## a single O adatom on Ta(110)
GGA-PBEsol results
remark: not checked against measurements
atomic adsorption energy with respect to the isolated atom (negative means binding): -8.520 eV

## MgO [Fm-3m, #225], magnesium vacancy defect (Vac_{Mg}), charge +1, spin 3/2, about C2v symmetry, nucleus: O with 6 Mg at 2.07 to 2.15 Å, 2.95 Å from the atom with the most spin, mean of 4 alike
r2SCAN on HSE06 geometries results
remark: HSE06, which gave the structure, may spread the hole too far
¹⁷O quadrupole coupling constant: -0.71 MHz
Voronoi spin population of the atom: 0.035 electrons

## cubic Sc2O3, vacancy–vacancy defect pair (Vac_{O}–Vac_{Sc}), in its lowest form at each charge
r²SCAN results
remark: not checked against measurements
lowest principal value of the elastic dipole tensor for q = -3, E_F = E_VBM (positive = expansive): 7.1 eV
intermediate principal double-force moment of the defect (elastic dipole, positive = expansive), charge -3, Fermi level at the top of the valence band: 7.6 eV
elastic dipole tensor, max. principal value (q = -3, E_F at VBM, > 0 for expansion): 15.3 eV

## gas-phase reaction MoO2Br2 + HOSiH2OSiH2OH → MoO2(OSiH2OSiH2OH)Br + HBr, path: proton relay through the neighboring OH; second reactant: a molecular model of a pair of neighbouring silanols; surface modeled: silica
PBE0-D3(BJ) on a saddle from the learned potential OrbMol-v2 results
remark: not checked against measurements; DFT didn't confirm this saddle; the direct proton transfer may be lower
singlet TS electronic energy with respect to the isolated reactants: 23.8 kJ/mol

## amorphous Si3N4, reaction Si-N + HCl → Si-Cl + H-N of one molecule with one Si-N bond, at one 1.68 Å bond picked as typical, with the attacked Si bonded to 4 N, and the leaving N to 3 Si at angles of 126° and 137° to the bond, in the product
r2SCAN+rVV10 results
remark: a learned potential made the glass; other bonds change too; the molecule splits at another bond first; the attacked bond doesn't fully break
atoms-in-molecules (AIM) charge on the Si undergoing attack: 3.09 e
partial charge (Bader) on the leaving N: -2.01 e
AIM charge on the chlorine atom from the reactant molecule: -0.79 e
net atomic charge of the transferred H from Bader analysis: 0.43 e

## low-density a-InGaZnO4 model with ρ = 5.24 g·cm⁻³, O atom (bonded to 3 In and 1 Zn; 3.81 Å from the defect) at an O vacancy (charge +2; the missing O was bonded to 1 In, 1 Ga and 1 Zn; nearest metals In at 2.3 Å, Zn at 2.4 Å, Ga at 2.8 Å, In at 3.1 Å and Ga at 3.4 Å)
HSE06 on r2SCAN geometries results
remark: such values missed their lab check; a learned potential made the glass
¹⁷O QCC (C_Q): 3.72 MHz

## dissociative electron attachment to gas-phase LaI2 yielding I⁻ and LaI
ωB97M-V//ωB97X-D3(BJ) results
remark: not checked against measurements; a ground state's spin is unsure; spin-contaminated
reaction threshold energy from thermochemistry at 0 K: 0.75 eV

## the gas-phase reaction NbCl5 + H2O → NbCl4(OH) + HCl
transition-state theory on r2SCAN-D4//PBE0-D3(BJ) results
remark: not checked against measurements; the barrier from the reactants' complex may be much higher
log10 of the rate per molecule in s⁻¹ at a co-reactant partial pressure of 100 Pa and 200 °C: 2.4
log10 of the rate per molecule in s⁻¹ at a co-reactant partial pressure of 100 Pa and 300 °C: 2.5
log10 of the rate per molecule in s⁻¹ at a co-reactant partial pressure of 100 Pa and 400 °C: 2.6